{"compound": "MgTa5C6", "space_group": "C2/m", "method": "r²SCAN", "interband ε2 (3 eV)": 8.1, "interband ε2 (5 eV)": 12}
{"compound": "Mo6FeRh3N2", "space_group": "P2_1", "method": "r²SCAN", "magnetisation [T]": 0.29, "spin polarisation at Fermi level [%]": -5}
{"compound": "CsHgF6", "space_group": "C2/m", "method": "HSE06", "calculated band gap [eV]": 1.63}
{"compound": "2H-tungsten ditelluride", "method": "r²SCAN+rVV10", "mean Bader charge (W) [e]": 0.73, "mean Bader charge (Te) [e]": -0.36}
{"compound": "Ta5Au", "space_group": "Cmmm", "method": "r²SCAN", "permittivity at 633 nm (ε1)": -5.2, "permittivity at 633 nm (ε2)": 22}
{"compound": "CuMg2Cl6", "space_group": "C2/m", "method": "r²SCAN+U+rVV10", "electrons per atom (filled shells, Cu 3d)": 9.3, "band centre from the valence band top (filled shells, Cu 3d) [eV]": -3.79, "electrons per atom (filled shells, Cl 3p)": 5.7, "band centre from the valence band top (filled shells, Cl 3p) [eV]": -2.47}
{"compound": "CaYRh", "space_group": "I4mm", "method": "r²SCAN+rVV10", "states at the Fermi level per eV per atom of its element (Ca 3d)": 0.27, "states at the Fermi level per eV per atom of its element (Y 4d)": 0.51, "states at the Fermi level per eV per atom of its element (Rh 4d)": 0.31}
{"compound": "La2Co3IrP4", "space_group": "P-4m2", "method": "r²SCAN", "plasma frequency [eV]": 2.60, "rms Fermi velocity [×10⁵ m/s]": 2.90, "resistivity times mean free path [×10⁻¹⁶ Ω m²]": 25.6, "lowest plasma frequency [eV]": 1.83, "highest plasma frequency [eV]": 2.91, "resistivity times mean free path along best axis [×10⁻¹⁶ Ω m²]": 21.5}